First-principles data

Crystal & Space group & Case & Functional & Remark & Result \\
\hline
Ti5Ni5Ge6 & Pm & neutral Ge-on-Ni antisite (site 2 of 4), 32-atom cell, from the pure elements & LDA & doubtful: it includes the strain energy of another functional's geometry & formation energy -0.1 eV \\
(100)-oriented TiTaNb surface & No. 107 & 4.9 Å thick & PBEsol+DMFT & - & calculated band gap 0.0 eV \\
CoNi$_4$Cu$_3$ & No. 10 & neutral Ni-site vacancy (next to 4 Co, 2 Cu and 6 Ni), 32-atom host supercell & r2SCAN & - & mean outward shift of the defect site's first shell of neighbours -0.027 Å; largest shift of a host atom 0.059 Å \\
Ca$_2$GaAl$_2$ & No. 12 & Sn substitutional on Ga, substitution level 1/6 & AM05 & - & density of states within about 0.4 eV of the Fermi level 0.465 states/eV per atom \\
(110)-oriented VMo$_3$ surface & No. 225 & 8.7 Å thick & r2SCAN & - & work function 4.6 eV \\
Ta5MoN6 & P31m & neutral Ta vacancy (6-fold site), 36-atom cell & HSE06 & - & density of states within about 0.4 eV of the Fermi level 0.141 states/eV per atom \\
PdAuSnSb & - & (11-20) film, about 8 Å thick & r2SCAN & - & density of states within about 0.2 eV of the Fermi level 0.416 states/eV per atom \\
(110)-oriented WMn$_2$Ga surface & No. 123 & 4.2 Å thick & r2SCAN & - & density of states within about 0.2 eV of the Fermi level 0.645 states/eV per atom; spin polarisation near the Fermi level -19.20 %; largest spin moment on one atom 3.478 μB \\